Calculated properties

## fluorite-type CoSi2 in Fm-3m, Ge substituting for Si, 1 in 16
DFT-LDA results
remark: doubtful: it includes the strain energy of another functional's geometry
ΔE_sub: 0.74 eV

## Sn2ZnCdO6 in #146, aluminum substituting for zinc, 1 of 4 replaced
PBE+D3 results
remark: doubtful: it includes the strain energy of another functional's geometry
ΔE_sub: -2.77 eV

## Na3Ag2Cl5 in C2/m, Mg substituting for Na (site 1 of 2), 1 in 9
PET-OMAD-S (machine-learned potential) results
ΔE_sub: 0.59 eV

## GeSi4 in #8, indium substituting for germanium (site 2 of 2), 1 of 6 replaced
optB88-vdW results
remark: doubtful: it includes the strain energy of another functional's geometry
ΔE_sub: 1.26 eV

## rock salt lead monoselenide, gallium substituting for lead, 1 of 16 replaced
DFT-LDA results
remark: doubtful: it includes the strain energy of another functional's geometry
ΔE_sub: 0.96 eV

## MnNi in #123, copper substituting for nickel, 1 of 18 replaced
DFT (PBEsol) results
ΔE_sub: 0.30 eV

## rock salt lanthanum monoxide, nitrogen substituting for oxygen, 1 of 16 replaced
SevenNet-0 (machine-learned potential) results
ΔE_sub: 2.53 eV

## CdMgTe2 in #156, arsenic substituting for tellurium (next to 3 Cd and 1 Mg), 1 of 18 replaced
r2SCAN meta-GGA results
ΔE_sub: 1.82 eV